Simulation summary

r2SCAN gives a Ga atom (bonded to 4 O; 3.46 Å from the defect) at an O vacancy holding two H (charge 0; as two H on metals; the missing O was bonded to 3 Ga; nearest metals Ga at 1.8 Å, Ga at 1.8 Å, Ga at 2.5 Å, Ga at 3.1 Å and Ga at 3.5 Å) in amorphous Ga2O3 (remark: not checked against measurements; a learned potential made the glass; with the core hole its sign may differ) an initial-state Ga 1s core-level binding energy shift relative to the Ga average in the defect-free film of 0.46 eV and a change in the atom's initial-state Ga 1s binding energy on introducing the defect of 0.15 eV.

RPBE//r²SCAN+rVV10 gives the removal of one surface atom as W(g) on initially bare W(110), after adsorbing 1.2 O per nm² (0.85 nm² cell) (remark: not checked against measurements; an upper bound) a removal energy of the most easily removed site found, with surface species providing any ligands of 8.77 eV.

rev-vdW-DF2 gives Hf substituting for one Si atom at a depth of 3.1 Å in Si-terminated C54 TiSi2(111) (axes a < b < c) (remark: this method missed its lab check on pure metals; the clean surface is partly reconstructed) a reaction energy ΔE for host + Hf(s) → Hf-substituted host + Si(s) of 0.73 eV and a segregation energy relative to the equivalent site 4.4 Å below the surface (negative if this site is favored) of -0.47 eV.

r2SCAN predicts that S at the C position in 4H-SiC (4H polytype, hexagonal (h) C site, charge +2) has an off-centre shift of sulfur relative to the lattice site of 0.01 Å.

r²SCAN+rVV10//rev-vdW-DF2 predicts that CoI* dissociation to Co* and I* on the Si-terminated CoSi2(111) surface (remark: this method puts whole depositions too far uphill) has a ΔE of reaction with adsorbates at infinite separation of -0.35 eV.

DLPNO-CCSD(T)/CBS//B3LYP-D4 plus ωB97M-V/SMD solvation gives Si–F bond scission by OH⁻(aq) in the SiH(SiH3)2–F cluster representing a halogen-etched Si surface (3 further explicit waters, etchant at 1 mol/L, associative path) (remark: this method missed its lab check; in ωB97M-V/SMD it lies below a neighboring minimum, so is no barrier from that side) a G(TS1) − ΣG(isolated reactants) at 25 °C (Si–O bond formation and 2 H transfers) of 40.6 kJ mol⁻¹.

rev-vdW-DF2//r²SCAN+rVV10 predicts that MoO2Br2 adsorbed on a full inhibitor layer of bis(dimethylamino)dimethylsilane (bound by SiMe2(NMe2)2 + H* → SiC4H12N* + C2H7N; 2.1 per nm²), less one molecule per cell, on non-crystalline SiO2 with 4.1 surface OH groups per square nanometer (1.45 nm² cell) (remark: not checked against measurements; one patch of a glass that a learned potential made; the reference layer relaxed to a lower form; the slab has a lower form) has a molecular adsorption energy, E(surface + molecule) − E(surface) − E(molecule) of -0.61 eV.

HSE06 (relaxed in HSE06) predicts that interstitial F in amorphous Ga-Zn oxide (Ga:Zn = 1:5) (at a site where it rests at charge -1 as a fluoride ion, with F bonded to Zn at 2.09 Å, Zn at 2.20 Å, Zn at 2.31 Å, Zn at 2.42 Å, Fermi level at the conduction band minimum, against ½F2) (remark: a learned potential made the glass; not checked against measurements; one site in one model) has a formation energy at charge -1 of -3.63 eV.